Computed values

amorphous In-Ga-Zn oxide (In:Ga:Zn = 2:3:1), O atom (bonded to 1 In, 1 Ga and 1 Zn at 1.91 to 2.14 Å), defect-free, quenched sample 7 / LAK on r2SCAN geometries (remark: such values missed their lab check; a learned potential made the glass) / ¹⁷O quadrupolar coupling constant C_Q 2.82 MHz